Calculated properties

half-Heusler LiCdAs | HSE06 | theoretical minimum direct energy gap 0.802 eV
B1 calcium monotelluride, 8 GPa | PBEsol+D3(BJ)+SOC | theoretical minimum direct energy gap 1.838 eV